triclinic C28H36N2O4S2 (P-1) by r2SCAN+rVV10 => hole effective mass at 4° from the a axis 2.0 m₀, effective hole mass along a direction 11 degrees from the crystallographic b axis 4.3 m₀
monoclinic lithium manganese titanium sulfide Li3Mn2TiS6 (C2/m) by r²SCAN => minimum manganese–sulfur bond distance d_min 2.42 Å, minimum titanium–sulfur bond distance d_min 2.43 Å, minimum lithium–sulfur bond distance d_min 2.58 Å
orthorhombic Sc-Rh-Au compound Sc6Rh2Au (Immm) by r²SCAN => color coordinate L* 78, redness (a*) 0.00, CIELAB yellow-blue coordinate b* 6, C* value in CIELAB color space 6
orthorhombic zirconium zinc germanide ZrZn2Ge2 (Cmcm) by r²SCAN => average Bader charge of Zr 1.47 e, average Bader charge of Zn 0.02 e, average Bader charge of Ge -0.76 e
monoclinic ordered Rb0.5K1.5AgSb (Pm) by r2SCAN+rVV10 => hole eff. mass (3° from ab-plane normal) 2.1 m₀, hole effective mass along [010] 2.3 m₀, hole effective mass at 3° from the a axis 3.2 m₀
Ba3Hf2MoO9 (C2/m) by r2SCAN+U => mean local plus induced spin moment per Mo atom 2 Bohr magnetons
rhombohedral vanadium manganese cobalt silicide VMnCo4Si2 (R-3m) by r²SCAN => vanadium electric field gradient (Vzz) -0.55 ×10²¹ V/m², quadrupole asymmetry parameter for vanadium 0.00, magnitude of the V quadrupole coupling constant 0.693 MHz, highest ν_NQR(V) 0.149 MHz, manganese electric field gradient (Vzz) 0.65 ×10²¹ V/m², quadrupole asymmetry parameter for manganese 0.00
trigonal Ir-Pd-Pt compound IrPdPt (P3m1) by r²SCAN => plasma energy ħω_p 6.91 eV, rms band velocity at the Fermi level 4.20 ×10⁵ m/s, figure of merit ρ0λ 4.97 ×10⁻¹⁶ Ω m², lowest plasma frequency ωp 6.32 eV, ωp,max 7.19 eV, resistivity scaling figure of merit ρλ for the best axis 4.83 ×10⁻¹⁶ Ω m²